Simulation summary

compound & symmetry & method & remark & magnetic moment per atom [Bohr magnetons per atom] \\
\hline
CsCoO2 & I-42d & DFT-HSE06 & - & 0.00 \\
HgC2H6 & Pnnm & r2SCAN+D3 & - & 0.00 \\
CoF$_6$LiPd & R3 & DFT-r2SCAN & - & 0.22 \\
Li2NiPtO4 & P2/m & r2SCAN+U & - & 0.00 \\
TiTc2Ge & Fm-3m & DFT-r2SCAN & - & 0.05 \\
As$_3$Mo$_3$Rb$_2$ & P$\bar{6}$m2 & r2SCAN+rVV10 & - & 0.00 \\
CrF$_6$KPd & P4/nmm & r2SCAN+U & the magnetic order is undecided & 0.56 \\
O$_9$S$_3$Sc$_2$ & P6$_3$/m & DFT-r2SCAN & - & 0.00 \\
LiCrVO4 & P2/m & r2SCAN+U & - & 0.00 \\
BrHoO & P4/nmm & DFT-PBE & 4f moments left out & 0.00 \\
KNaV2O6 & C2/c & r2SCAN+rVV10 & - & 0.00 \\
KTlSeO3 & P63 & DFT-r2SCAN & - & 0.00 \\
BPS$_4$ & I$\bar{4}$ & r2SCANh & - & 0.00 \\
Cs2Mg2FeTe4 & Ibam & DFT-PBE & - & 0.00 \\
O$_4$OsSr & Pc & DFT-r2SCAN & - & 0.00 \\
KLiMn2Si4O12 & C2 & r2SCAN+U & the magnetic order is undecided & 0.40 \\
AuCl & Cmcm & rev-vdW-DF2 & - & 0.00 \\
NaO$_3$P & P$\bar{1}$ & r2SCAN0 & - & 0.00 \\
GeI3Cl & R3m & r2SCAN+rVV10 & - & 0.00 \\
HfNb$_2$Sn & P4$_2$/mmc & DFT-PBE & - & 0.00 \\
TlAgSnTe4 & I-4 & r2SCAN+rVV10 & - & 0.00 \\
spinel CdIn2Se4 & Fd-3m & r2SCAN+rVV10 & - & 0.00 \\
IScTe & P3m1 & r2SCAN+rVV10 & - & 0.00 \\
Cl$_4$LiOTa & C2/m & r2SCAN+rVV10 & - & 0.00 \\